Within r2SCAN+rVV10 on rev-vdW-DF2 geometries, an ordered monolayer of the carboxylic acid C12H24O2 (R-COOH → RCOO* + ½ H2, R = undecyl) on bare Mo(110) substrate (4.77 molecules/nm², 1 per cell) (remark: not checked against measurements; a carboxylate has bent over, and binds through its carbon too) is found to have a reaction energy per molecule (from the uncoated surface and the gas, negative if favourable) of -3.32 eV.